## BaZnW2Te6 (P-1)
r²SCAN results
ρ: 6.91 g/cm³
energy relative to competing phases: 95 meV atom⁻¹
cohesive energy: 3.82 eV per atom
N(E_F): 0.30 per eV per atom

## Sn2Pb2CaBa (R-3m)
r²SCAN results
ρ: 6.48 g/cm³
cohesive energy: 3.27 eV per atom
N(E_F): 0.053 per eV per atom

## Cu3SiO3 (P21)
r²SCAN results
ρ: 5.12 g/cm³
energy relative to competing phases: 78 meV atom⁻¹
cohesive energy: 4.99 eV per atom
N(E_F): 0.07 per eV per atom

## Sn3MnCu2O8 (R-3m)
r²SCAN+U results
ρ: 6.22 g/cm³
energy relative to competing phases: 139 meV atom⁻¹
N(E_F): 0.02 per eV per atom

## Mg3BO6H3 (P-6m2)
r²SCAN+rVV10 results
ρ: 1.74 g/cm³
energy relative to competing phases: 171 meV atom⁻¹
cohesive energy: 4.93 eV per atom

## Zr2Ge3 (C2/c)
r²SCAN results
ρ: 7.14 g/cm³
energy relative to competing phases: 53 meV atom⁻¹
cohesive energy: 5.28 eV per atom
N(E_F): 0.21 per eV per atom

## AlInSrO4 (C2/c)
r²SCAN results
ρ: 4.85 g/cm³
energy relative to competing phases: 31 meV atom⁻¹
cohesive energy: 5.49 eV per atom

## AuZnF3 (P-1)
r²SCAN results
ρ: 8.06 g/cm³
N(E_F): 0.10 per eV per atom

## AlInNi2O5 (P-1)
r²SCAN+U results
ρ: 5.90 g/cm³
energy relative to competing phases: 43 meV atom⁻¹

## Ti4Te5 (C2/m)
r²SCAN+rVV10 results
ρ: 6.22 g/cm³
energy relative to competing phases: 19 meV atom⁻¹
cohesive energy: 4.42 eV per atom
N(E_F): 0.54 per eV per atom

## MnRu2 (Cmcm)
r²SCAN results
ρ: 10.63 g/cm³
energy relative to competing phases: 58 meV atom⁻¹
cohesive energy: 5.30 eV per atom
N(E_F): 0.90 per eV per atom

## HfBa2O4 (I4/mmm)
r²SCAN results
ρ: 7.34 g/cm³
energy relative to competing phases: -10 meV atom⁻¹
cohesive energy: 6.54 eV per atom

## Cu4Si3 (I4/mmm)
r²SCAN results
ρ: 6.34 g/cm³
energy relative to competing phases: 188 meV atom⁻¹
cohesive energy: 4.10 eV per atom
N(E_F): 0.30 per eV per atom

## Zn2NiSr3Sb4 (P21/m)
r²SCAN results
ρ: 5.38 g/cm³
energy relative to competing phases: 103 meV atom⁻¹
cohesive energy: 3.04 eV per atom
N(E_F): 0.27 per eV per atom

## ZnCo2Si (Fm-3m)
r²SCAN results
ρ: 8.11 g/cm³
energy relative to competing phases: 33 meV atom⁻¹
cohesive energy: 4.14 eV per atom
N(E_F): 0.30 per eV per atom

## LiSbSe2 (C2/c)
r²SCAN+rVV10 results
ρ: 5.05 g/cm³
cohesive energy: 3.17 eV per atom
N(E_F): 0.02 per eV per atom